Computed values

compound	space group	theory	result
Sc2NiCuGa4	Amm2	r2SCAN	Ga 4s electron count per atom (filled states) 1.1; DOS-weighted average of E − EF over occupied Ga 4s states -7.07 eV; Ga 4p electron count per atom (filled states) 2.5; DOS-weighted average of E − EF over occupied Ga 4p states -3.46 eV
Pu₂Rb₂Te₆Zr	C2/m, #12	r2SCAN+rVV10	Te 5s electron count per atom (filled states) 1.7; normalized first moment of the occupied Te 5s projected density of states about the VBM -10.52 eV; Te 5p electron count per atom (filled states) 4.6; normalized first moment of the occupied Te 5p projected density of states about the VBM -2.13 eV
CGe₃Y₅	P6₃/mcm, #193	r2SCAN	Y 4d electron count per atom (filled states) 1.9; Ge 4s electron count per atom (filled states) 1.4; DOS-weighted average of E − EF over occupied Ge 4s states -8.03 eV; Ge 4p electron count per atom (filled states) 3.2; DOS-weighted average of E − EF over occupied Ge 4p states -1.80 eV; C 2p electron count per atom (filled states) 3.3
C4H5CoN9	P21/c	r2SCAN+rVV10	Co 3d electron count per atom (filled states) 7.3; normalized first moment of the occupied Co 3d projected density of states about the VBM -1.91 eV; C 2p electron count per atom (filled states) 2.3; normalized first moment of the occupied C 2p projected density of states about the VBM -5.96 eV; N 2p electron count per atom (filled states) 3.3; normalized first moment of the occupied N 2p projected density of states about the VBM -5.33 eV
Li8PbO6	R-3	r2SCAN	Pb 6s electron count per atom (filled states) 0.9; normalized first moment of the occupied Pb 6s projected density of states about the VBM -6.37 eV; Pb 6p electron count per atom (filled states) 1.0; normalized first moment of the occupied Pb 6p projected density of states about the VBM -2.87 eV; O 2p electron count per atom (filled states) 5.3; normalized first moment of the occupied O 2p projected density of states about the VBM -1.21 eV
Ra₂S₂Se₂Si	P2₁/m, #11	r2SCAN+rVV10	Si 3p electron count per atom (filled states) 2.3; Se 4p electron count per atom (filled states) 5.0; normalized first moment of the occupied Se 4p projected density of states about the VBM -1.33 eV; S 3p electron count per atom (filled states) 5.0; normalized first moment of the occupied S 3p projected density of states about the VBM -1.75 eV
Cs₃NpO₆Rb₂	C2/m, #12	r2SCAN	Cs 5p electron count per atom (filled states) 5.9; normalized first moment of the occupied Cs 5p projected density of states about the VBM -7.90 eV; Rb 4p electron count per atom (filled states) 6.0; normalized first moment of the occupied Rb 4p projected density of states about the VBM -9.81 eV; Np 6d electron count per atom (filled states) 1.8; normalized first moment of the occupied Np 6d projected density of states about the VBM -2.53 eV
C18H26CuN4O8S2	P-1	r2SCAN+rVV10	C 2p electron count per atom (filled states) 2.8; normalized first moment of the occupied C 2p projected density of states about the VBM -5.41 eV; O 2p electron count per atom (filled states) 4.8; normalized first moment of the occupied O 2p projected density of states about the VBM -3.76 eV; S 3p electron count per atom (filled states) 1.5; normalized first moment of the occupied S 3p projected density of states about the VBM -7.11 eV
HIK₂S	P2₁/m, #11	r2SCAN+rVV10	K 3p electron count per atom (filled states) 6.0; normalized first moment of the occupied K 3p projected density of states about the VBM -12.50 eV; H 1s electron count per atom (filled states) 0.8; normalized first moment of the occupied H 1s projected density of states about the VBM -6.66 eV; S 3p electron count per atom (filled states) 5.0; normalized first moment of the occupied S 3p projected density of states about the VBM -1.02 eV
C₄H₁₂Cu₃N₂₀	P1̄, #2	r2SCAN+rVV10	Cu 3d electron count per atom (filled states) 9.3; normalized first moment of the occupied Cu 3d projected density of states about the VBM -2.37 eV; C 2p electron count per atom (filled states) 3.0; normalized first moment of the occupied C 2p projected density of states about the VBM -5.57 eV; N 2p electron count per atom (filled states) 3.3; normalized first moment of the occupied N 2p projected density of states about the VBM -5.37 eV
i-MAX Al₃C₃Sc₂V₄	C2/c, #15	r2SCAN	C 2p electron count per atom (filled states) 3.3; DOS-weighted average of E − EF over occupied C 2p states -3.95 eV
DyNaNiO₆W	P2₁, #4	r2SCAN+U	O 2p electron count per atom (filled states) 5.0; normalized first moment of the occupied O 2p projected density of states about the VBM -2.55 eV
Ag₃InS₃	P2₁/c, #14	r2SCAN	Ag 4d electron count per atom (filled states) 9.8; normalized first moment of the occupied Ag 4d projected density of states about the VBM -3.44 eV; In 5s electron count per atom (filled states) 1.0; normalized first moment of the occupied In 5s projected density of states about the VBM -6.54 eV; In 5p electron count per atom (filled states) 1.6; S 3p electron count per atom (filled states) 4.8
NiPt	Pmmm, #47	r2SCAN	Ni 3d electron count per atom (filled states) 8.7; DOS-weighted average of E − EF over occupied Ni 3d states -2.14 eV; Pt 5d electron count per atom (filled states) 9.0; DOS-weighted average of E − EF over occupied Pt 5d states -3.74 eV
La₆Sb₂Se₃Si	C2/m, #12	r2SCAN+rVV10	La 5d electron count per atom (filled states) 2.0; La 4f electron count per atom (filled states) 0.2; DOS-weighted average of E − EF over occupied La 4f states -2.04 eV; Si 3p electron count per atom (filled states) 3.0; DOS-weighted average of E − EF over occupied Si 3p states -1.30 eV; Sb 5s electron count per atom (filled states) 1.5
La2Ir3CuGe4	P-4m2	r2SCAN	Cu 3d electron count per atom (filled states) 9.7; DOS-weighted average of E − EF over occupied Cu 3d states -3.34 eV; Ge 4s electron count per atom (filled states) 1.4; DOS-weighted average of E − EF over occupied Ge 4s states -9.19 eV; Ge 4p electron count per atom (filled states) 2.8; DOS-weighted average of E − EF over occupied Ge 4p states -3.64 eV
Al₄AuGe₂La	R3̄m, #166	r2SCAN	La 5d electron count per atom (filled states) 2.1; DOS-weighted average of E − EF over occupied La 5d states -2.85 eV; La 4f electron count per atom (filled states) 0.2; DOS-weighted average of E − EF over occupied La 4f states -1.93 eV; Au 5d electron count per atom (filled states) 9.5; DOS-weighted average of E − EF over occupied Au 5d states -6.80 eV
CoGeMnRu	F4̄3m, #216	r2SCAN	Mn 3d electron count per atom (filled states) 5.6; DOS-weighted average of E − EF over occupied Mn 3d states -2.94 eV; Co 3d electron count per atom (filled states) 7.9; DOS-weighted average of E − EF over occupied Co 3d states -2.36 eV; Ru 4d electron count per atom (filled states) 7.6; DOS-weighted average of E − EF over occupied Ru 4d states -2.99 eV
Pd7Pt2Bi2	Imm2	r2SCAN	Pd 4d electron count per atom (filled states) 9.3; DOS-weighted average of E − EF over occupied Pd 4d states -2.66 eV; Pt 5d electron count per atom (filled states) 9.0; DOS-weighted average of E − EF over occupied Pt 5d states -2.84 eV; Bi 6s electron count per atom (filled states) 1.7; DOS-weighted average of E − EF over occupied Bi 6s states -11.41 eV
Ni₂SeTe	Cm, #8	r2SCAN	Se 4p electron count per atom (filled states) 4.6; DOS-weighted average of E − EF over occupied Se 4p states -4.08 eV
BaWO4	P21/c	r2SCAN	Ba 5p electron count per atom (filled states) 5.9; normalized first moment of the occupied Ba 5p projected density of states about the VBM -10.09 eV; W 5d electron count per atom (filled states) 3.1; normalized first moment of the occupied W 5d projected density of states about the VBM -3.76 eV; O 2p electron count per atom (filled states) 4.9; normalized first moment of the occupied O 2p projected density of states about the VBM -2.02 eV
Ni₄Sb₄TiZr₂	Pm, #6	r2SCAN	Zr 4d electron count per atom (filled states) 3.2; DOS-weighted average of E − EF over occupied Zr 4d states -2.60 eV; Ti 3d electron count per atom (filled states) 3.0; DOS-weighted average of E − EF over occupied Ti 3d states -1.93 eV; Ni 3d electron count per atom (filled states) 8.9; DOS-weighted average of E − EF over occupied Ni 3d states -2.17 eV
Cu₄Ga₈Y	I4/mmm, #139	r2SCAN	Y 4d electron count per atom (filled states) 2.4; DOS-weighted average of E − EF over occupied Y 4d states -2.99 eV; Cu 3d electron count per atom (filled states) 9.7; DOS-weighted average of E − EF over occupied Cu 3d states -4.00 eV; Ga 4s electron count per atom (filled states) 1.1; DOS-weighted average of E − EF over occupied Ga 4s states -6.87 eV
InRhY	P6̄2m, #189	r2SCAN	Y 4d electron count per atom (filled states) 2.0; DOS-weighted average of E − EF over occupied Y 4d states -2.31 eV; Rh 4d electron count per atom (filled states) 8.5; DOS-weighted average of E − EF over occupied Rh 4d states -2.22 eV; In 5s electron count per atom (filled states) 1.1; DOS-weighted average of E − EF over occupied In 5s states -5.99 eV